Computed values

formula & theory & remark & distance from the Al atom to its nearest neighbour, S (charge +1) [Å] & Bader charge of the Al atom (charge +1) [e] & net spin moment (charge 0) [μB] & distance from the Al atom to its nearest neighbour, S (charge 0) [Å] & Bader charge of the Al atom (charge 0) [e] & net spin moment (charge -1) [μB] \\
\hline
Al on Mo's site beside a vacancy of S in free-standing monolayer 2H-MoS2 & hybrid DFT (HSE06) & such sites, shapes and spins missed their lab check & 2.28 & 2.33 & 1 & 2.29 & 2.34 & 0.0 \\